DFT results

Within r2SCAN, trigonal Y₃Mg₂Tl in P3̄m1, No. 164 is found to have a volume of 27.2 Å³/atom. The (111) surface of Cu6InO8 in Fm-3m was studied in RPBE, where its adsorption energy of OH by RPBE equals 0.97 eV. Within r2SCAN, the (110) surface of Pr2NiGa12 in P4/nbm (no spin) is found to have a surface energy of 0.94 J/m2. Within r2SCAN+D4, the hexagonal Hf₃Se₂ (101̄0) surface in P6₃/mmc, No. 194 is found to have a work function of 4.06 eV.